{"formula": "Ag1 Br1 Cl1 Na1", "sg": "R3m, no. 160", "case": "(11-20) facet, 8.1 Å film", "xc": "HSE06@PBE", "theoretical band gap [eV]": 3.7}
{"formula": "Bi1 Fe2 La1 O6", "sg": "R3, no. 146", "xc": "r2SCAN meta-GGA", "lattice constant a [Å]": 5.576, "lattice constant c [Å]": 13.61}
{"formula": "ordered Cd0.5Zn0.5GeO3", "sg": "R3, no. 146", "case": "neutral Ge vacancy (site 1 of 2), 40-atom cell, from the pure elements", "xc": "DFT-LDA", "remark": "doubtful: it includes the strain energy of another functional's geometry", "formation energy [eV]": 10.4}
{"formula": "S3 Se1 V1 W1", "sg": "P3m1, no. 156", "case": "neutral antisite S on the W sublattice, 24-atom cell", "xc": "r2SCAN+D3(BJ)-ATM", "density of states within about 0.4 eV of the Fermi level [states/eV per atom]": 0.326, "spin polarisation near the Fermi level [%]": -18.71, "net spin moment of the cell [μB]": 4.123, "largest spin moment on one atom [μB]": 0.853}
{"formula": "NbSSe", "sg": "P63mc", "case": "sheet, 3 layers", "xc": "PBE+D3(BJ)", "density of states within about 0.2 eV of the Fermi level [states/eV per atom]": 0.900}
{"formula": "C1 Si5", "sg": "C2/m, no. 12", "case": "As-for-Si substitution (site 1 of 5), 1 in 20", "xc": "GGA-PBE", "density of states within about 0.4 eV of the Fermi level [states/eV per atom]": 0.142}
{"formula": "PtPdSi2", "sg": "Pmn21", "case": "(100) surface, 3.6 Å film", "xc": "GGA-PBE", "density of states within about 0.2 eV of the Fermi level [states/eV per atom]": 0.634}
{"formula": "PdSi", "sg": "P4/nmm", "case": "(100) surface, 13.6 Å film", "xc": "GGA-PBE", "remark": "doubtful", "density of states within about 0.2 eV of the Fermi level [states/eV per atom]": 0.275}
{"formula": "CaCl2-type titania", "case": "vanadium-for-Ti substitution, under -1.2% of biaxial strain in the (100) plane, 1 in 8", "xc": "mBJ", "net spin moment of the cell [μB]": 1, "largest spin moment on one atom [μB]": 0.862}
{"formula": "RbSO2F", "sg": "P21/m", "case": "H substituting for O, 12.5% H", "xc": "HSE06 hybrid DFT", "remark": "doubtful", "theoretical widest gap near the Fermi level [eV]": 2.702}
{"formula": "Co1 Mn1 Ni1 W1", "sg": "Fmmm, no. 69", "xc": "GGA-PBEsol", "remark": "doubtful: it includes the strain energy of another functional's geometry", "energy of mixing from Mn2CoNi and W2CoNi in the Pmmm structure [meV/atom]": -37.72}
{"formula": "Ba2 F3 N3 Zr2", "sg": "P-4m2, no. 115", "case": "neutral F vacancy (4-fold site), 30-atom cell", "xc": "GGA-PBE", "theoretical widest gap near the Fermi level [eV]": 0.674, "theoretical gap between filled and empty levels [eV]": 0.674}
{"formula": "Ge4 Mo1 Nb1", "sg": "Pmc21, no. 26", "case": "neutral Mo vacancy, 24-atom cell, from the pure elements", "xc": "rSCAN", "remark": "doubtful: it includes the strain energy of another functional's geometry", "formation energy [eV]": 2.6}
{"formula": "Nb1 P1 Se1", "sg": "Immm, no. 71", "case": "(100) facet, 3.4 Å film", "xc": "GGA-PBE", "remark": "doubtful: it includes the strain energy of another functional's geometry", "surface energy [J/m2]": 0.8}
{"formula": "Se4 Sn1 Zr1", "sg": "Imma, no. 74", "case": "neutral antisite Zr on the Sn sublattice, 24-atom cell", "xc": "GGA-PBE", "mean outward shift of the defect site's first shell of neighbours [Å]": -0.054, "largest shift of a host atom [Å]": 0.113}
{"formula": "Ir3 O8 W1", "sg": "Cmmm, no. 65", "case": "neutral O vacancy (site 3 of 3), 24-atom cell", "xc": "r2SCAN+rVV10", "density of states within about 0.4 eV of the Fermi level [states/eV per atom]": 0.431}
{"formula": "Sb1 Zr1", "case": "(001)-cut slab, about 8 Å thick, with Ga for the outermost Sb", "xc": "GGA-PBEsol", "mean distance to the nearest neighbour [Å]": 2.863, "height between the outermost atoms [Å]": 6.069, "distance from a replaced site to the nearest atom of the rest of the film [Å]": 2.817}
{"formula": "ordered Al0.25Ga0.75Sb", "sg": "P3m1, no. 156", "xc": "DFT-LDA", "remark": "doubtful: it includes the strain energy of another functional's geometry", "formation energy [eV/atom]": -0.1}
{"formula": "S1 Se1 W1", "sg": "R3m, no. 160", "case": "2D sheet, 2 layers", "xc": "PBE+D3(BJ)", "cleavage energy [J/m2]": 0.6}
{"formula": "Ga1 In5 P6", "sg": "P3m1, no. 156", "xc": "PET-OMat-S (machine-learned potential)", "formation energy [eV/atom]": -0.2}
{"formula": "ordered In0.5Ga0.5Se0.5Te0.5", "case": "2D sheet", "xc": "r2SCAN+rVV10", "remark": "doubtful", "electron affinity [eV]": 4.4}
{"formula": "ordered In0.5Ga0.5N", "case": "(11-20)-cut slab, about 8 Å thick (on the ordered crystal's own axes)", "xc": "PBE0@PBE", "theoretical band gap [eV]": 2.4}
{"formula": "La1 O8 Si2 Ta1", "sg": "I-4m2, no. 119", "case": "(100) facet, 10.3 Å film", "xc": "PW91", "electron affinity [eV]": 3.9}
{"formula": "Mo1 Nb1 Se4", "sg": "Cm, no. 8", "case": "2D sheet, 2 layers", "xc": "PBE+D3(BJ)", "mean distance to the nearest neighbour [Å]": 2.547, "height between the outermost atoms [Å]": 9.616, "mean spacing of the layers [Å]": 6.212}
{"formula": "Ge1 Mo1 Si1", "sg": "I4mm, no. 107", "case": "(110) facet, 6.9 Å film", "xc": "DFT-LDA", "work function [eV]": 4.6}
{"formula": "ordered Cd0.5Hg0.5Te", "case": "(11-20)-cut slab, about 9 Å thick ({110} on the underlying cubic axes), with S for the outermost Te", "xc": "HSE06 hybrid DFT", "electron affinity [eV]": 4.6}
{"formula": "Y2Pt2SnGe", "sg": "P-4m2", "xc": "MACE-MPA-0 (machine-learned potential)", "energy of mixing from YPtSn and YPtGe in the F-43m structure [meV/atom]": 11.44}
{"formula": "titanium(II) sulfide", "case": "(10-10)-cut slab, about 8 Å thick, with Te for the outermost S", "xc": "HSEsol", "largest spin moment on one atom [μB]": 1.094}
{"formula": "beta1-Cu3Al", "sg": "Fm-3m", "case": "(110) surface, 4.1 Å film", "xc": "EAM (force field)", "surface energy [J/m2]": 1.3}
{"formula": "D023 zirconium trialuminide", "sg": "I4/mmm, no. 139", "case": "(100) facet, 4.0 Å film", "expt.": "ZrAl3 (phase not stated): work function = 3.31 eV (1400 K, approximate)", "xc": "GGA-PBE", "work function [eV]": 3.9}
{"formula": "hafnium dioxide", "sg": "P42/nmc, no. 137", "case": "(100) facet, 3.6 Å film", "expt.": "bulk HfO2 (phase not stated): smallest direct gap = 5.9 eV", "xc": "HSE06@PBE", "theoretical smallest direct gap [eV]": 5.625}
{"formula": "potassium lutetium tetrafluoride", "sg": "R-3m, no. 166", "case": "(11-20) facet, 3.9 Å film", "xc": "GGA-PBEsol", "electron affinity [eV]": 1.3}